Relaxed structures from a DFT study of C on Ge's site next to N on Ge's site in Ge (Fd-3m)

They can include metastable forms and reference structures, such as a clean host or a free molecule. Learned potentials proposed many of the starting structures, and made any amorphous part.

A periodic cell (CGe214N, charge -3), relaxed in HSE06:
216
Lattice="-16.9712 0.0001 0 -0.0001 16.9732 0 0 0 -16.9735" pbc="T T T"
Ge -1.817 9.47 -16.57
Ge -16.569 11.75 -16.554
Ge -10.608 0.699 -16.269
Ge -4.942 0.713 -16.26
Ge -7.779 3.54 -16.268
Ge -13.424 3.558 -16.261
Ge -2.112 3.557 -16.267
Ge -16.262 6.41 -16.262
Ge -10.608 6.387 -16.267
Ge -4.922 6.391 -16.294
Ge -13.492 9.2 -16.269
Ge -7.734 9.216 -16.287
Ge -10.619 12.016 -16.274
Ge -4.804 12.018 -16.339
Ge -13.46 14.826 -16.283
Ge -7.762 14.837 -16.266
Ge -16.234 0.74 -16.246
Ge -2.019 14.925 -16.163
Ge -3.415 10.532 -14.951
Ge -14.958 10.677 -14.954
Ge -12.018 2.123 -14.853
Ge -6.364 2.125 -14.85
Ge -14.859 4.971 -14.862
Ge -9.194 4.962 -14.857
Ge -3.535 4.969 -14.855
Ge -12.042 7.803 -14.868
Ge -6.339 7.788 -14.861
Ge -0.775 7.865 -14.95
Ge -9.178 10.611 -14.872
Ge -12.036 13.433 -14.855
Ge -6.289 13.409 -14.916
Ge -0.598 13.364 -14.906
Ge -9.189 16.254 -14.855
Ge -0.703 2.141 -14.843
Ge -14.841 16.257 -14.845
Ge -3.525 16.292 -14.822
Ge -7.771 6.38 -13.452
Ge -2.099 6.405 -13.478
Ge -16.272 9.194 -13.494
Ge -10.607 9.201 -13.454
Ge -4.91 9.233 -13.486
Ge -13.485 12.001 -13.487
Ge -7.743 12.027 -13.473
Ge -2.113 12.032 -13.494
Ge -13.434 0.708 -13.436
Ge -7.777 0.702 -13.44
Ge -2.111 0.728 -13.416
Ge -10.605 3.542 -13.44
Ge -4.943 3.544 -13.442
Ge -16.259 3.554 -13.43
Ge -13.439 6.377 -13.442
Ge -16.268 14.836 -13.445
Ge -10.611 14.841 -13.442
Ge -4.938 14.84 -13.444
Ge -3.531 7.795 -12.051
Ge -12.043 10.618 -12.057
Ge -0.705 10.614 -12.062
Ge -14.853 2.122 -12.019
Ge -9.193 2.121 -12.026
Ge -3.535 2.133 -12.013
Ge -12.027 4.956 -12.029
Ge -6.364 4.958 -12.032
Ge -0.716 4.975 -12.034
Ge -14.869 7.8 -12.045
Ge -9.194 7.785 -12.034
Ge -6.348 10.603 -12.046
Ge -14.843 13.436 -12.029
Ge -9.18 13.429 -12.04
Ge -3.515 13.42 -12.04
Ge -12.021 16.261 -12.02
Ge -6.361 16.253 -12.032
Ge -0.697 16.26 -12.023
Ge -16.265 0.702 -10.6
Ge -10.608 0.705 -10.607
Ge -4.946 0.697 -10.613
Ge -13.439 3.54 -10.607
Ge -7.775 3.538 -10.614
Ge -2.113 3.543 -10.609
Ge -16.265 6.378 -10.613
Ge -10.609 6.369 -10.615
Ge -4.942 6.378 -10.628
Ge -13.439 9.198 -10.624
Ge -7.776 9.202 -10.624
Ge -2.113 9.204 -10.627
Ge -16.267 12.016 -10.623
Ge -10.625 12.021 -10.627
Ge -4.945 12.022 -10.62
Ge -13.436 14.843 -10.601
Ge -7.777 14.844 -10.609
Ge -2.118 14.844 -10.613
Ge -12.027 2.119 -9.191
Ge -6.365 2.112 -9.201
Ge -0.708 2.118 -9.187
Ge -9.197 4.949 -9.199
Ge -14.858 4.955 -9.194
Ge -3.538 4.954 -9.209
Ge -12.031 7.781 -9.202
Ge -6.365 7.779 -9.206
Ge -0.709 7.792 -9.193
Ge -14.85 10.611 -9.199
Ge -9.21 10.603 -9.214
Ge -3.533 10.605 -9.2
Ge -12.033 13.428 -9.175
Ge -6.359 13.428 -9.194
Ge -0.705 13.428 -9.194
Ge -14.855 16.253 -9.181
Ge -9.197 16.257 -9.192
Ge -3.533 16.254 -9.192
Ge -13.44 0.701 -7.772
Ge -7.78 0.698 -7.779
Ge -2.123 0.696 -7.77
Ge -16.269 3.536 -7.773
Ge -10.611 3.535 -7.778
Ge -4.95 3.534 -7.793
Ge -13.446 6.37 -7.778
Ge -7.783 6.367 -7.785
Ge -2.12 6.354 -7.791
Ge -16.254 9.198 -7.772
Ge -10.623 9.198 -7.784
Ge -4.946 9.184 -7.785
Ge -7.8 12.017 -7.797
Ge -2.118 12.013 -7.774
Ge -16.27 14.835 -7.758
Ge -10.608 14.843 -7.766
Ge -4.942 14.838 -7.769
Ge -13.469 12.024 -7.745
Ge -14.857 2.115 -6.356
Ge -9.201 2.111 -6.363
Ge -3.533 2.13 -6.369
Ge -12.032 4.948 -6.365
Ge -6.371 4.94 -6.376
Ge -0.7 4.96 -6.356
Ge -9.211 7.775 -6.371
Ge -3.535 7.755 -6.373
Ge -12.037 10.602 -6.352
Ge -6.396 10.589 -6.393
Ge -0.699 10.609 -6.351
Ge -12.038 16.25 -6.353
Ge -6.359 16.261 -6.36
Ge -14.848 7.782 -6.346
Ge -14.916 13.407 -6.291
Ge -9.186 13.431 -6.349
Ge -3.525 13.425 -6.345
Ge -0.717 16.247 -6.343
Ge -4.954 0.724 -4.956
Ge -7.791 3.534 -4.951
Ge -4.954 6.339 -4.956
Ge -2.037 9.096 -4.977
Ge -7.792 9.177 -4.95
Ge -4.975 11.983 -4.984
Ge -16.269 0.696 -4.936
Ge -10.611 0.69 -4.944
Ge -13.441 3.531 -4.942
Ge -2.119 3.542 -4.949
Ge -16.276 6.382 -4.926
Ge -10.63 6.37 -4.945
Ge -13.472 9.227 -4.919
Ge -10.616 12.021 -4.943
Ge -13.454 14.834 -4.93
Ge -7.75 14.835 -4.93
Ge -2.119 14.836 -4.899
Ge -16.332 11.989 -4.821
Ge -3.637 10.396 -3.676
Ge -12.036 2.102 -3.531
Ge -6.369 2.128 -3.533
Ge -0.702 2.131 -3.529
Ge -9.226 4.934 -3.539
Ge -14.845 4.962 -3.534
Ge -3.522 4.958 -3.523
Ge -6.405 7.719 -3.546
Ge -12.045 7.791 -3.532
Ge -9.194 10.606 -3.532
Ge -12.042 13.415 -3.513
Ge -6.319 13.423 -3.509
Ge -14.882 16.234 -3.51
Ge -9.187 16.25 -3.53
Ge -3.539 16.295 -3.538
Ge -0.603 7.831 -3.435
Ge -14.939 10.516 -3.424
Ge -0.834 13.403 -3.353
N -3.027 11.581 -2.392
C -2.362 12.593 -2.161
Ge -13.451 0.689 -2.114
Ge -7.782 0.709 -2.12
Ge -2.112 0.718 -2.109
Ge -10.634 3.528 -2.115
Ge -4.95 3.543 -2.12
Ge -16.263 3.554 -2.113
Ge -7.814 6.333 -2.119
Ge -13.477 6.409 -2.098
Ge -2.122 6.403 -2.126
Ge -4.97 9.069 -2.128
Ge -10.623 9.204 -2.114
Ge -13.498 12.025 -2.114
Ge -7.762 12.011 -2.118
Ge -16.267 14.821 -2.053
Ge -10.612 14.839 -2.119
Ge -4.912 14.879 -2.095
Ge -16.56 9.47 -1.82
Ge -14.946 7.868 -0.768
Ge -14.834 2.144 -0.704
Ge -9.199 2.124 -0.705
Ge -3.531 2.135 -0.7
Ge -12.032 4.983 -0.715
Ge -6.36 4.959 -0.7
Ge -0.703 4.985 -0.706
Ge -9.184 7.8 -0.709
Ge -12.06 10.613 -0.707
Ge -6.291 10.613 -0.745
Ge -9.187 13.427 -0.707
Ge -3.368 13.579 -0.686
Ge -12.03 16.251 -0.699
Ge -6.363 16.273 -0.702
Ge -0.673 16.309 -0.681
Ge -3.442 7.846 -0.634
Ge -14.928 13.348 -0.607

A periodic cell (CGe214N, charge -2, net moment 1 μB), relaxed in HSE06:
216
Lattice="-16.9712 0.0001 0 -0.0001 16.9732 0 0 0 -16.9735" pbc="T T T"
Ge -2.069 3.683 -16.43
Ge -4.937 6.507 -16.445
Ge -16.282 0.734 -16.278
Ge -10.589 0.721 -16.273
Ge -4.926 0.738 -16.291
Ge -13.443 3.532 -16.272
Ge -7.751 3.568 -16.293
Ge -16.28 6.307 -16.344
Ge -10.615 6.36 -16.27
Ge -13.417 9.198 -16.26
Ge -7.82 9.203 -16.257
Ge -10.611 12.039 -16.264
Ge -4.942 11.979 -16.291
Ge -13.424 14.888 -16.263
Ge -7.759 14.853 -16.272
Ge -2.121 14.854 -16.27
Ge -16.203 12.068 -16.248
Ge -1.923 9.296 -16.121
Ge -3.517 5.048 -14.984
Ge -12.016 2.125 -14.86
Ge -6.349 2.144 -14.874
Ge -0.741 2.199 -14.928
Ge -14.858 4.955 -14.872
Ge -9.182 4.956 -14.864
Ge -6.364 7.787 -14.895
Ge -6.349 13.413 -14.87
Ge -14.861 16.293 -14.857
Ge -9.177 16.271 -14.859
Ge -3.534 16.281 -14.864
Ge -0.616 7.71 -14.815
Ge -12.017 7.779 -14.843
Ge -14.823 10.617 -14.839
Ge -9.215 10.619 -14.838
Ge -3.506 10.635 -14.814
Ge -12.024 13.455 -14.848
Ge -0.694 13.453 -14.848
Ge -7.763 0.724 -13.452
Ge -2.117 0.748 -13.476
Ge -16.273 3.54 -13.461
Ge -4.919 3.605 -13.517
Ge -7.766 6.376 -13.454
Ge -4.944 9.185 -13.453
Ge -4.944 14.849 -13.454
Ge -13.436 0.718 -13.439
Ge -10.603 3.543 -13.447
Ge -13.445 6.364 -13.444
Ge -2.123 6.361 -13.449
Ge -16.238 9.199 -13.423
Ge -10.613 9.195 -13.421
Ge -13.426 12.034 -13.42
Ge -7.773 12.022 -13.437
Ge -2.106 12.054 -13.409
Ge -16.264 14.872 -13.431
Ge -10.597 14.861 -13.438
Ge -3.538 2.158 -12.063
Ge -14.862 2.13 -12.031
Ge -9.188 2.125 -12.033
Ge -0.716 4.942 -12.03
Ge -12.025 4.953 -12.031
Ge -6.346 4.96 -12.048
Ge -14.842 7.779 -12.008
Ge -9.183 7.782 -12.023
Ge -3.529 7.778 -12.027
Ge -12.024 10.61 -12.001
Ge -6.353 10.602 -12.027
Ge -0.701 10.607 -12.014
Ge -14.856 13.444 -12.013
Ge -9.187 13.439 -12.022
Ge -3.533 13.458 -12.005
Ge -12.022 16.27 -12.025
Ge -6.359 16.266 -12.038
Ge -0.716 16.292 -12.031
Ge -16.268 0.715 -10.604
Ge -10.605 0.711 -10.613
Ge -4.941 0.716 -10.634
Ge -13.445 3.542 -10.613
Ge -7.764 3.539 -10.628
Ge -2.125 3.534 -10.605
Ge -16.279 6.365 -10.609
Ge -10.61 6.365 -10.614
Ge -4.941 6.362 -10.608
Ge -13.445 9.195 -10.587
Ge -7.765 9.19 -10.602
Ge -2.121 9.19 -10.601
Ge -16.267 12.023 -10.593
Ge -10.599 12.023 -10.598
Ge -4.942 12.018 -10.603
Ge -13.435 14.854 -10.603
Ge -7.772 14.855 -10.61
Ge -2.119 14.867 -10.591
Ge -12.03 2.121 -9.202
Ge -6.359 2.117 -9.208
Ge -0.714 2.12 -9.182
Ge -14.867 4.948 -9.191
Ge -9.187 4.948 -9.21
Ge -3.533 4.949 -9.181
Ge -12.035 7.77 -9.188
Ge -6.354 7.773 -9.184
Ge -0.722 7.767 -9.176
Ge -14.869 10.599 -9.168
Ge -9.185 10.603 -9.186
Ge -3.535 10.598 -9.177
Ge -12.025 13.432 -9.187
Ge -6.36 13.434 -9.192
Ge -0.72 13.422 -9.168
Ge -14.858 16.263 -9.191
Ge -9.194 16.264 -9.197
Ge -3.537 16.278 -9.18
Ge -13.442 0.706 -7.779
Ge -7.774 0.701 -7.786
Ge -2.133 0.721 -7.752
Ge -16.283 3.545 -7.763
Ge -10.605 3.533 -7.794
Ge -4.954 3.523 -7.779
Ge -13.463 6.364 -7.766
Ge -7.777 6.353 -7.783
Ge -10.622 9.19 -7.788
Ge -4.933 9.171 -7.754
Ge -13.446 12.019 -7.769
Ge -7.768 12.017 -7.768
Ge -16.273 14.848 -7.769
Ge -10.608 14.847 -7.777
Ge -4.942 14.832 -7.763
Ge -2.127 6.356 -7.743
Ge -16.287 9.179 -7.746
Ge -2.119 11.981 -7.732
Ge -14.86 2.118 -6.366
Ge -9.2 2.111 -6.374
Ge -12.029 4.941 -6.381
Ge -6.364 4.94 -6.366
Ge -9.215 7.768 -6.388
Ge -12.031 10.6 -6.36
Ge -6.355 10.594 -6.354
Ge -14.871 13.422 -6.351
Ge -9.19 13.432 -6.361
Ge -12.032 16.256 -6.364
Ge -6.357 16.262 -6.363
Ge -0.718 16.261 -6.352
Ge -3.523 2.158 -6.327
Ge -0.719 4.938 -6.317
Ge -3.556 7.744 -6.306
Ge -14.887 7.759 -6.324
Ge -0.748 10.525 -6.277
Ge -3.542 13.396 -6.325
Ge -10.607 0.691 -4.954
Ge -4.95 0.715 -4.951
Ge -13.431 3.525 -4.958
Ge -7.784 3.519 -4.964
Ge -10.624 6.357 -4.962
Ge -7.81 9.182 -4.98
Ge -10.614 12.02 -4.95
Ge -16.287 0.722 -4.941
Ge -2.207 3.63 -4.86
Ge -4.907 6.246 -4.903
Ge -16.319 6.377 -4.87
Ge -13.45 9.187 -4.944
Ge -4.922 11.941 -4.883
Ge -16.281 11.991 -4.933
Ge -13.454 14.846 -4.945
Ge -7.765 14.839 -4.948
Ge -2.126 14.835 -4.931
Ge -2.092 9.025 -4.799
Ge -14.849 4.93 -3.552
Ge -9.228 4.917 -3.558
Ge -6.448 7.677 -3.635
Ge -12.033 2.099 -3.543
Ge -6.35 2.141 -3.532
Ge -0.722 2.171 -3.549
Ge -12.033 7.769 -3.536
Ge -14.871 10.58 -3.513
Ge -9.199 10.601 -3.541
Ge -12.031 13.434 -3.534
Ge -6.349 13.416 -3.532
Ge -0.734 13.392 -3.512
Ge -14.876 16.264 -3.537
Ge -9.183 16.259 -3.535
Ge -3.532 16.275 -3.531
Ge -3.548 10.459 -3.434
Ge -3.296 5.237 -3.278
Ge -0.859 7.467 -3.219
Ge -4.885 3.614 -2.229
Ge -13.468 0.716 -2.122
Ge -7.766 0.714 -2.132
Ge -2.125 0.743 -2.128
Ge -10.627 3.516 -2.127
Ge -16.322 3.613 -2.106
Ge -7.831 6.331 -2.147
Ge -13.454 6.36 -2.122
Ge -5.112 9.025 -2.129
Ge -16.296 9.12 -2.139
Ge -10.618 9.192 -2.127
Ge -13.446 12.017 -2.12
Ge -7.79 12.024 -2.125
Ge -2.129 11.952 -2.078
Ge -16.287 14.841 -2.12
Ge -4.94 14.845 -2.121
Ge -10.615 14.857 -2.124
Ge -0.859 5.273 -1.028
Ge -6.342 4.959 -0.774
Ge -9.175 2.135 -0.715
Ge -14.888 2.16 -0.727
Ge -3.544 2.19 -0.741
Ge -12.03 4.947 -0.714
Ge -14.84 7.792 -0.685
Ge -9.207 7.773 -0.716
C -4.115 8.022 -0.664
Ge -12.018 10.617 -0.706
Ge -6.404 10.574 -0.724
Ge -0.594 10.637 -0.682
Ge -9.194 13.448 -0.707
Ge -3.528 13.421 -0.706
Ge -14.822 13.474 -0.707
Ge -12.018 16.295 -0.714
Ge -6.348 16.276 -0.713
Ge -0.721 16.28 -0.717
N -3.096 8.682 -0.44

A periodic cell (CGe214N, charge -1), relaxed in HSE06:
216
Lattice="-16.9712 0.0001 0 -0.0001 16.9732 0 0 0 -16.9735" pbc="T T T"
Ge -2.252 9.064 -16.624
Ge -10.613 0.701 -16.257
Ge -4.96 0.727 -16.256
Ge -16.312 0.756 -16.263
Ge -13.442 3.544 -16.267
Ge -7.772 3.542 -16.252
Ge -2.258 3.66 -16.254
Ge -16.269 6.371 -16.272
Ge -10.587 6.355 -16.256
Ge -7.655 9.058 -16.254
Ge -13.432 9.19 -16.273
Ge -16.273 12.014 -16.284
Ge -10.558 11.974 -16.263
Ge -4.944 12.017 -16.272
Ge -13.442 14.846 -16.267
Ge -7.771 14.845 -16.267
Ge -2.126 14.855 -16.273
C -5.229 6.086 -15.987
Ge -3.874 5.105 -15.007
Ge -6.209 7.441 -15.007
Ge -0.837 7.764 -14.991
Ge -3.551 10.478 -14.991
Ge -0.788 2.201 -14.871
Ge -14.859 4.954 -14.855
Ge -12.015 7.773 -14.858
Ge -9.113 10.528 -14.871
Ge -14.866 10.596 -14.87
Ge -12.008 13.407 -14.865
Ge -6.361 13.428 -14.855
Ge -0.719 13.421 -14.87
Ge -14.88 16.279 -14.865
Ge -3.543 16.272 -14.858
Ge -12.04 2.113 -14.849
Ge -6.393 2.115 -14.823
Ge -9.2 4.922 -14.823
Ge -9.202 16.247 -14.849
Ge -2.258 6.353 -13.561
Ge -4.962 9.058 -13.561
Ge -16.352 9.176 -13.528
Ge -2.14 11.935 -13.528
Ge -13.457 0.702 -13.437
Ge -7.79 0.682 -13.425
Ge -2.138 0.726 -13.445
Ge -16.291 3.547 -13.449
Ge -10.632 3.524 -13.425
Ge -4.964 3.542 -13.443
Ge -13.443 6.366 -13.445
Ge -7.772 6.351 -13.443
Ge -10.588 9.177 -13.445
Ge -13.442 12.006 -13.45
Ge -7.767 11.996 -13.449
Ge -16.28 14.845 -13.45
Ge -10.613 14.83 -13.437
Ge -4.949 14.845 -13.445
Ge -0.788 4.97 -12.103
Ge -14.902 7.78 -12.077
Ge -6.345 10.528 -12.103
Ge -0.72 10.595 -12.052
Ge -3.535 13.385 -12.077
Ge -14.875 2.127 -12.028
Ge -9.201 2.113 -12.014
Ge -3.56 2.123 -12.024
Ge -12.04 4.948 -12.014
Ge -6.393 4.922 -12.016
Ge -9.191 7.755 -12.024
Ge -3.54 7.775 -12.043
Ge -12.014 10.596 -12.041
Ge -14.849 13.438 -12.04
Ge -9.188 13.412 -12.028
Ge -6.367 16.247 -12.014
Ge -12.027 16.261 -12.027
Ge -0.72 16.273 -12.041
Ge -16.312 6.362 -10.657
Ge -4.953 11.974 -10.657
Ge -16.281 0.709 -10.61
Ge -10.613 0.701 -10.602
Ge -4.959 0.701 -10.602
Ge -13.458 3.536 -10.603
Ge -7.791 3.524 -10.583
Ge -2.138 3.544 -10.627
Ge -10.613 6.356 -10.602
Ge -4.96 6.355 -10.628
Ge -13.449 9.181 -10.643
Ge -7.771 9.177 -10.627
Ge -2.128 9.187 -10.624
Ge -16.268 12.018 -10.636
Ge -10.606 12.006 -10.61
Ge -13.439 14.848 -10.613
Ge -7.779 14.83 -10.603
Ge -2.135 14.838 -10.643
Ge -12.026 2.126 -9.189
Ge -6.367 2.113 -9.175
Ge -0.719 2.14 -9.201
Ge -9.201 4.948 -9.175
Ge -14.88 4.964 -9.207
Ge -3.542 4.957 -9.2
Ge -12.024 7.778 -9.191
Ge -6.358 7.773 -9.2
Ge -0.712 7.781 -9.207
Ge -14.84 10.61 -9.22
Ge -9.174 10.596 -9.201
Ge -3.534 10.603 -9.207
Ge -12.014 13.436 -9.201
Ge -6.351 13.407 -9.207
Ge -0.705 13.447 -9.22
Ge -14.851 16.273 -9.201
Ge -9.188 16.261 -9.189
Ge -3.537 16.263 -9.191
Ge -13.439 0.712 -7.776
Ge -7.779 0.702 -7.757
Ge -2.135 0.742 -7.766
Ge -16.28 3.549 -7.773
Ge -10.613 3.536 -7.757
Ge -4.949 3.544 -7.773
Ge -13.442 6.366 -7.773
Ge -7.771 6.366 -7.773
Ge -2.126 6.372 -7.783
Ge -16.251 9.197 -7.805
Ge -10.572 9.181 -7.766
Ge -4.943 9.19 -7.783
Ge -13.426 12.021 -7.789
Ge -7.766 12.006 -7.773
Ge -2.118 12.036 -7.805
Ge -10.603 14.848 -7.776
Ge -4.949 14.845 -7.773
Ge -16.266 14.861 -7.789
Ge -14.849 2.139 -6.366
Ge -6.361 4.954 -6.356
Ge -14.852 7.792 -6.363
Ge -3.525 7.79 -6.359
Ge -11.995 10.61 -6.375
Ge -0.683 10.633 -6.406
Ge -14.837 13.45 -6.378
Ge -9.175 13.438 -6.366
Ge -3.523 13.435 -6.363
Ge -12.014 16.273 -6.364
Ge -0.705 16.293 -6.375
Ge -9.187 2.127 -6.34
Ge -3.535 2.176 -6.313
Ge -12.008 4.964 -6.335
Ge -0.719 4.968 -6.349
Ge -9.138 7.78 -6.313
Ge -6.346 10.596 -6.349
Ge -6.351 16.279 -6.335
Ge -13.41 9.197 -4.964
Ge -2.085 9.23 -4.988
Ge -16.249 12.038 -4.966
Ge -2.118 14.877 -4.964
Ge -16.268 0.735 -4.946
Ge -10.606 0.709 -4.934
Ge -4.953 0.756 -4.902
Ge -13.442 3.549 -4.934
Ge -7.767 3.547 -4.924
Ge -2.139 3.627 -4.863
Ge -16.273 6.383 -4.942
Ge -10.558 6.362 -4.902
Ge -4.944 6.371 -4.945
Ge -7.688 9.176 -4.863
Ge -10.579 12.018 -4.946
Ge -4.932 12.014 -4.942
Ge -7.766 14.845 -4.934
Ge -13.426 14.861 -4.949
Ge -14.809 10.633 -3.56
Ge -0.683 13.478 -3.56
Ge -12.014 2.14 -3.524
Ge -6.345 2.201 -3.455
Ge -0.72 2.15 -3.523
Ge -14.866 4.969 -3.524
Ge -9.113 4.97 -3.455
Ge -12.008 7.781 -3.531
Ge -0.7 7.833 -3.543
Ge -9.164 10.596 -3.523
Ge -3.482 10.615 -3.543
Ge -11.995 13.447 -3.538
Ge -6.346 13.421 -3.524
Ge -14.84 16.293 -3.538
Ge -9.174 16.273 -3.524
Ge -3.534 16.279 -3.531
Ge -3.551 5.09 -3.406
Ge -6.225 7.764 -3.406
Ge -16.226 9.23 -2.158
Ge -2.085 12.06 -2.158
Ge -13.449 0.742 -2.108
Ge -7.771 0.726 -2.105
Ge -2.128 0.723 -2.115
Ge -10.588 3.544 -2.105
Ge -16.352 3.627 -2.104
Ge -13.432 6.372 -2.117
Ge -10.591 9.187 -2.115
Ge -7.688 11.935 -2.104
Ge -13.41 12.036 -2.125
Ge -10.573 14.838 -2.108
Ge -16.251 14.877 -2.125
Ge -4.943 14.855 -2.117
Ge -4.962 3.66 -1.985
Ge -7.655 6.353 -1.985
Ge -2.252 6.723 -1.992
Ge -4.592 9.064 -1.992
N -3.176 8.14 -1.068
Ge -0.701 10.615 -0.761
Ge -9.191 2.123 -0.683
Ge -3.54 2.142 -0.703
Ge -14.902 2.176 -0.707
Ge -12.015 4.957 -0.7
Ge -0.837 5.089 -0.692
Ge -14.856 7.79 -0.718
Ge -9.173 7.775 -0.703
Ge -6.225 10.478 -0.692
Ge -12.008 10.603 -0.709
Ge -14.852 13.435 -0.72
Ge -9.138 13.385 -0.707
Ge -3.525 13.431 -0.718
Ge -12.024 16.264 -0.706
Ge -6.358 16.272 -0.7
Ge -0.712 16.279 -0.709
Ge -6.209 5.105 -0.369
